Computed values

When HfTe4Br6 (No. 2) is calculated with r2SCAN+rVV10, the nearest-neighbour Hf–Br distance is 2.59 Å and the Te–Te nearest-neighbor distance is 2.71 Å.

We ran HSE06 hybrid DFT on RbEuI3 (Cmcm) and found that its calculated direct band gap is 3.14 eV and its calculated fundamental gap including spin–orbit effects is 2.84 eV.

When Ca3Rh2Zn3 (No. 63) is calculated with r2SCAN meta-GGA, the real permittivity ε′ at 633 nm is -6.2 and the imaginary part of the dielectric function at 633 nm is 14.

We ran r2SCAN+rVV10 on Au2Br3Cl (P-1) and found that its E_hull is 46 meV atom⁻¹, its E_coh is 2.40 eV/atom, its density is 6.77 g/cm^3 and its spin-orbit-corrected formation energy per atom is -0.169 eV/atom.

We ran r2SCAN meta-GGA on Co8Ir (No. 139) and found that its Co–Co nearest-neighbor distance is 2.46 Å and its nearest-neighbour Co–Ir distance is 2.55 Å.

When ScTiGa2 (No. 123) is calculated with r2SCAN meta-GGA, the V/N is 16.9 Å³/atom.

When Ag3SnF7 (No. 8) is calculated with r2SCAN meta-GGA, the zz component of the Sn electric-field-gradient tensor in its principal axis system is 2.86 ×10²¹ V/m² and the tin electric field gradient (EFG) asymmetry parameter is 0.45.

We ran r2SCAN meta-GGA on RhPt2Cu (No. 139) and found that its site-projected magnetic moment of Rh is 0.25 μ_B and its site-projected magnetic moment of Pt is 0.08 μ_B.

When Mg3Ir (P63/mmc) is calculated with r2SCAN meta-GGA, the ρλ figure of merit along the worst transport axis is 16.5 ×10⁻¹⁶ Ω m².

We ran r2SCAN meta-GGA on HfCuSn2 (No. 129) and found that its Hf 5d PDOS at E_F (states/eV/Hf atom) is 0.96, its Cu 3d PDOS at E_F (states/eV/Cu atom) is 0.12, its Sn 5s PDOS at E_F (states/eV/Sn atom) is 0.035 and its Sn 5p PDOS at E_F (states/eV/Sn atom) is 0.27.

When Mg2Ti5C3 (No. 166) is calculated with r2SCAN meta-GGA, the 450 nm reflectance is 41 %, the 550 nm reflectance is 43 %, the 633 nm reflectance is 45 % and the 650 nm reflectance is 44 %.

When rubidium chlorochromate (No. 14) is calculated with r2SCAN meta-GGA, the average Rb Bader charge is 0.91 e, the average Cr Bader charge is 2.10 e, the average Cl Bader charge is -0.54 e and the average O Bader charge is -0.82 e.

When scheelite-type lutetium orthovanadate is calculated with r2SCAN meta-GGA, the average Lu Bader charge is 2.30 e, the average V Bader charge is 2.31 e and the average O Bader charge is -1.15 e.

When Zr2V3Ge4 (No. 62) is calculated with r2SCAN meta-GGA, the V/N is 15.9 Å³/atom.

We ran GW (G0W0@r2SCAN) on rock-salt InN (Fm-3m) and found that its calculated direct band gap is 1.63 eV, its VBM quasiparticle weight Z is 0.76, its quasiparticle renormalization factor Z at the CBM is 0.81, its calculated fundamental gap including spin–orbit effects is 0.86 eV and its calculated lowest direct bandgap including spin-orbit interaction is 1.61 eV. Measurements on InN (phase not stated) find a band gap of 0.7 eV (typical value). Measurements on InN (wurtzite, P63mc) find a band gap of 0.7 eV (298 K, approximate).

When Sr2Mg5As3N2 (No. 139) is calculated with r2SCAN meta-GGA, the calculated band gap E_g is 0.00 eV.

When SrCuVSe3 (No. 11) is calculated with r2SCAN meta-GGA, the mean Bader atomic volume of strontium is 19.0 Å³, the mean Bader atomic volume of copper is 13.0 Å³, the mean Bader atomic volume of vanadium is 11.2 Å³ and the mean Bader atomic volume of selenium is 29.8 Å³.

When Y4ScMg5 (P4/mmm) is calculated with r2SCAN meta-GGA, the G is 27.3 GPa, the modulus of elasticity is 68.3 GPa, the Poisson's ratio σ is 0.25, the density is 3.23 g/cm^3, the K is 45.7 GPa and the universal elastic anisotropy (A_U) is 2.6.

When SrCaGaGe (No. 38) is calculated with r2SCAN meta-GGA, the bulk modulus B is 42 GPa.

We ran HSE06 hybrid DFT on tricalcium silicate (No. 8) and found that its calculated direct band gap is 5.47 eV and its calculated fundamental gap including spin–orbit effects is 5.47 eV.

When LaRu2Zn2C (No. 123) is calculated with r2SCAN meta-GGA, the elastic stiffness C11 is 340 GPa, the elastic stiffness C12 is 106 GPa, the elastic stiffness C13 is 79.9 GPa, the elastic stiffness C33 is 231 GPa, the elastic stiffness C44 is 73.7 GPa and the elastic stiffness C66 is 101 GPa.

We ran r2SCAN+rVV10 on Sr5Bi3N (I4/mcm) and found that its nearest-neighbour Sr–N distance is 2.35 Å, its Bi–Bi nearest-neighbor distance is 3.09 Å and its nearest-neighbour Sr–Bi distance is 3.38 Å.

When Cs3TlTe2O8 (No. 164) is calculated with r2SCAN meta-GGA, the electron density-of-states effective mass is 0.81 m_0, the CB effective density of states at 300 K is 1.8e+19 cm⁻³, the ΔE to next CB is 1.11 eV, the m_h* is 3.7 m_0, the m_dh* is 5.5 m_0 and the valence-band effective DOS at 300 K is 3.2e+20 cm⁻³.

When Ag3BrCl2 (Cc) is calculated with r2SCAN+rVV10, the zz component of the Br electric-field-gradient tensor in its principal axis system is 11.7 ×10²¹ V/m², the bromine electric field gradient (EFG) asymmetry parameter is 1, the modulus of the bromine nuclear quadrupole coupling e²Qq/h is 87.5 MHz and the highest Br NQR frequency is 50.5 MHz.

When Rb3KLi2Bi2 (No. 156) is calculated with r2SCAN+rVV10, the electron density-of-states effective mass is 0.13 m_0, the CB effective density of states at 300 K is 1.2e+18 cm⁻³, the ΔE to next CB is 1.86 eV, the m_h* is 1.4 m_0, the m_dh* is 2.3 m_0 and the valence-band effective DOS at 300 K is 8.7e+19 cm⁻³.

We ran r2SCAN meta-GGA on La2ScPt4Ge3 (No. 115) and found that its nearest-neighbour Pt–Ge distance is 2.48 Å, its nearest-neighbour Sc–Pt distance is 2.65 Å and its nearest-neighbour La–Ge distance is 3.28 Å.

We ran r2SCAN+rVV10 on C13H9AgN4O3 (No. 9) and found that its nearest-neighbour C–H distance is 1.08 Å, its nearest-neighbour O–N distance is 1.24 Å, its nearest-neighbour C–N distance is 1.31 Å and its nearest-neighbour Ag–N distance is 2.22 Å.

When Sc2PtIn8 (No. 123) is calculated with r2SCAN meta-GGA, the spectral width of the hyperbolic regime is 0.00 eV and the ⟨ε_2^inter⟩ (800–2500 nm) is 41.

When LiTlPuCl6 (No. 163) is calculated with r2SCAN+U, the site-projected magnetic moment of Pu is 3.87 μ_B.

When Hf2Co3CuAl2 (No. 156) is calculated with r2SCAN meta-GGA, the calculated fundamental gap including spin–orbit effects is 0.00 eV.

We ran r2SCAN+rVV10 on YTeS (Immm) and found that its nearest-neighbour Y–S distance is 2.66 Å and its Te–Te nearest-neighbor distance is 2.79 Å.

When NaCuTiSeS2 (No. 63) is calculated with r2SCAN meta-GGA, the CIELAB lightness L* is 68, the a* coordinate in CIELAB color space is -1, the b* is 23 and the C*_ab is 23.